Task: estimate the G0W0@ωB97X-D3(BJ)//ωB97X-D3(BJ) result for gaseous CHF2I (name: difluoroiodomethane).
Answer: binding energy of occupied level 7 counted down from the HOMO, degenerate levels counted once 18.0 eV, binding energy of occupied level 8 counted down from the HOMO, degenerate levels counted once 19.6 eV and binding energy of occupied level 9 counted down from the HOMO, degenerate levels counted once 19.8 eV